Calculated properties

BCl3 on the bare InAs(110) surface, intact molecule, surface coverage 0.64 nm^-2 by r²SCAN+rVV10 => shortest bond from adsorbate B to surface As 2.13 Å, largest change in B-Cl bond length on adsorption 0.156 Å